Simulation summary

1. ZrSi$_{2}$O$_{6}$ (space group C2), uniaxial strain ε = -1% along [100]: PBE m$_{e}$* 0.61 m0
2. Ba1 Hf2 O6 Sr1 (space group P4/mmm), +4.5% [110]/[001] shear strain: GLLB-SC (remark: doubtful: the result may have an error that comes from the set-up or the analysis) m$_{e}$* 0.55 m0